Computed values

crystal; space group; theory; result
BiHg4S2Cl5; P21; r²SCAN+rVV10; "average atomic basin volume of bismuth from Bader analysis 20.3 Å³; average atomic basin volume of mercury from Bader analysis 26.0 Å³; average atomic basin volume of sulfur from Bader analysis 26.4 Å³; average atomic basin volume of chlorine from Bader analysis 31.3 Å³"
Co2PdSe4; C2/m; r²SCAN; "average atomic basin volume of cobalt from Bader analysis 10.3 Å³; average atomic basin volume of palladium from Bader analysis 16.4 Å³; average atomic basin volume of selenium from Bader analysis 21.8 Å³"
HfFeNi4; F-43m; r²SCAN; "average atomic basin volume of hafnium from Bader analysis 12.7 Å³; average atomic basin volume of iron from Bader analysis 12.7 Å³; average atomic basin volume of nickel from Bader analysis 12.2 Å³"
Mg3Rh2In7; C2/c; r²SCAN; "average atomic basin volume of magnesium from Bader analysis 8.1 Å³; average atomic basin volume of rhodium from Bader analysis 27.6 Å³; average atomic basin volume of indium from Bader analysis 26.5 Å³"
CuAuSi; F-43m; r²SCAN; "average atomic basin volume of copper from Bader analysis 12.8 Å³; average atomic basin volume of gold from Bader analysis 22.3 Å³; average atomic basin volume of silicon from Bader analysis 12.2 Å³"
Zn2TiON2; Cmc21; r²SCAN; "average atomic basin volume of zinc from Bader analysis 11.0 Å³; average atomic basin volume of titanium from Bader analysis 8.5 Å³; average atomic basin volume of oxygen from Bader analysis 13.7 Å³; average atomic basin volume of nitrogen from Bader analysis 14.2 Å³"
Mg3Mn2Si4O14; C2/c; r²SCAN+U; "average atomic basin volume of magnesium from Bader analysis 5.6 Å³; average atomic basin volume of manganese from Bader analysis 8.3 Å³; average atomic basin volume of silicon from Bader analysis 2.7 Å³; average atomic basin volume of oxygen from Bader analysis 15.4 Å³"
Ag3SBr; Cmcm; r²SCAN; "average atomic basin volume of silver from Bader analysis 20.9 Å³; average atomic basin volume of sulfur from Bader analysis 19.7 Å³; average atomic basin volume of bromine from Bader analysis 30.1 Å³"
SrIr2In2; P21/m; r²SCAN; "average atomic basin volume of strontium from Bader analysis 18.9 Å³; average atomic basin volume of iridium from Bader analysis 27.2 Å³; average atomic basin volume of indium from Bader analysis 20.3 Å³"
NdFeSi2; Cmcm; r²SCAN; "average atomic basin volume of neodymium from Bader analysis 19.1 Å³; average atomic basin volume of iron from Bader analysis 13.8 Å³; average atomic basin volume of silicon from Bader analysis 19.1 Å³"
KLi2SbI6; R-3; r²SCAN+rVV10; "average atomic basin volume of potassium from Bader analysis 23.1 Å³; average atomic basin volume of lithium from Bader analysis 4.2 Å³; average atomic basin volume of antimony from Bader analysis 22.8 Å³; average atomic basin volume of iodine from Bader analysis 51.7 Å³"
NbMoSe4; P-6m2; r²SCAN+rVV10; "average atomic basin volume of niobium from Bader analysis 13.5 Å³; average atomic basin volume of molybdenum from Bader analysis 14.2 Å³; average atomic basin volume of selenium from Bader analysis 25.4 Å³"